Crystal	Space group	Case	Functional	Remark	Result	measured
tetragonal GeSi4C5	I-4, tetragonal	-	v2-sregTM	-	hole mass (harmonic mean over directions) 0.473 m_e	-
Al3InNP3	Cm	-	DFT (PBEsol)	-	calculated band gap 0.54 eV	-
CaZnAl	P4/nmm	-	DFT (PBEsol)	-	bulk modulus 47 GPa	-
tetragonal Cu2InGaS4	I-4, tetragonal	+0.75% uniaxial strain parallel to [110]	DD-RSH-CAM	-	calculated band gap 2.23 eV	-
monoclinic Nb3VS10	Pm, monoclinic	-	rVV10	-	lowest optical phonon at the zone centre (negative if imaginary) -34.25 cm⁻¹	-
cubic BaCaAuAg	F-43m, cubic	-	HSE06 hybrid DFT	-	lowest optical phonon at the zone centre (negative if imaginary) 38.89 cm⁻¹	-
ZrRh2Au	P4/mmm	on the lattice of ZrRh2Cu	rev-vdW-DF2	-	density of states within about 0.2 eV of the Fermi level 0.738 states/eV per atom; mean Fermi velocity 3.462 10⁵ m/s	-
tetragonal GaNbO4 (gallium orthoniobate)	I-4, tetragonal	-	TASK	doubtful	mean electron mass 4.27 m_e	-
rhombohedral Ba6MoWO12	R-3, rhombohedral	-	r2SCAN meta-GGA	-	highest zone-centre vibration of the computed cell 767.4 cm⁻¹; energy of mixing from Ba3MoO6 and Ba3WO6 in the R-3 structure 0.798 meV/atom	-
chalcopyrite zinc germanium diarsenide	-	+2.4% equibiaxial strain in (001)	HSE06 hybrid DFT	-	calculated smallest direct gap 0.700 eV; energy relative to the unstrained cell 8.640 meV/atom; mean in-plane stress, positive in tension 2.450 GPa	unstrained ZnGeAs2 (chalcopyrite, I-42d): band gap = 1.15 eV (300 K)
monoclinic NaLa2TlTe4	P2/m, monoclinic	-	AM05	-	energy of formation -1.22 eV/atom	-
monoclinic PtAg2Cu3	P2/m, monoclinic	-	SevenNet-l3i5 (machine-learned potential)	without LO-TO splitting	top optical phonon 224 cm-1	-
tetragonal MoIr	P4/mmm, tetragonal	-	DFT (PBEsol)	-	phonon-limited resistivity at 300 K 6.9 μΩ cm	-
rhombohedral Ba2BiSbO6	R-3, rhombohedral	+1% equibiaxial strain in (0001)	HSE06 hybrid DFT	-	calculated band gap 2.86 eV	-
tetragonal SrNiSi	P4/nmm, tetragonal	-	PBEsol+DMFT	-	largest lasting moment of a d shell in the paramagnet 0.051 μB; largest instantaneous moment of a d shell 0.968 μB; mass enhancement of the quasiparticles 1.109	-
CsInSe2	C2/c	-	r2SCAN meta-GGA	-	lattice constant a 8.302 Å; lattice constant b 12.42 Å; lattice constant c 6.662 Å; density 4.375 g/cm³; mean distance to the nearest neighbour 2.900 Å; β of the conventional cell 116.3 °	-
hexagonal SrAl2As2	P6_3/mmc, hexagonal	-	PBEsol+D3	-	volume 24.0 Å³/atom	-
PdNiSn4	P4/mmm	at 2 GPa	r2SCAN meta-GGA	without LO-TO splitting	top optical phonon 180 cm-1	-
Sc3HfTi2P6	C2/m	-	r2SCAN meta-GGA	-	mean distance from the Ti site to its 6 nearest neighbours 2.541 Å	-
orthorhombic Rh2CuSi	Immm, orthorhombic	-	optPBE-vdW	-	volume 13.0 Å³/atom	-
trigonal ZrSn2S3Se3	P3m1, trigonal	(0001) biaxial strain, ε∥ = +1%, ε⊥ = 0	HSE06+D3(BJ)	without LO-TO splitting	top optical phonon 340 cm-1	-
Li2ScO6Cl	R-3	-	r2SCAN meta-GGA	-	energy of formation -1.23 eV/atom	-
tetragonal MgGa3	P4/mmm, tetragonal	-	AM05	-	calculated band gap 0.00 eV	-
tetragonal MgHgSn2P4	I-4, tetragonal	-	DFT (PBEsol)	-	energy of formation -0.15 eV/atom	-
tetragonal Ti4RuAg	P4/mmm, tetragonal	-	r2SCAN+SOC	-	density of states within about 0.2 eV of the Fermi level 0.525 states/eV per atom	-
karelianite (vanadium trioxide)	-	-	PBEsol+DMFT	-	largest lasting moment of a d shell in the paramagnet 1.624 μB; largest instantaneous moment of a d shell 2.062 μB; mass enhancement of the quasiparticles 4.895	-
hexagonal Ti4Al3	P6/mmm, hexagonal	+4.5% shear deformation between [1-100] and [0001]	HSE06 hybrid DFT	-	lowest optical phonon at the zone centre (negative if imaginary) 149.0 cm⁻¹	-
In4S4TeSe	Imm2	-	r2SCAN meta-GGA	-	calculated smallest direct gap 1.990 eV	-
rhombohedral In4NAs3	R3m, rhombohedral	-2.4% equibiaxial strain in (0001)	HSE06 hybrid DFT	-	density of states within about 0.2 eV of the Fermi level 0.070 states/eV per atom; energy relative to the unstrained cell 11.68 meV/atom; mean in-plane stress, positive in tension -3.183 GPa	-
orthorhombic TaW5Li4	Cmmm, orthorhombic	-	r2SCAN meta-GGA	-	energy of formation 0.61 eV/atom	-
tetragonal Ru5Ni	P4/mmm, tetragonal	-	HSE06 hybrid DFT	-	elastic constant C33 456.6 GPa; elastic constant C44 245.9 GPa; Poisson's ratio (Hill average) 0.256; longitudinal speed of sound in a polycrystal 6.906 km/s; transverse speed of sound in a polycrystal 3.957 km/s; elastic Debye temperature 558.9 K	-
Sc4Se3O4	Amm2	-	r2SCAN+D3(BJ)-ATM	-	volume 15.2 Å³/atom	-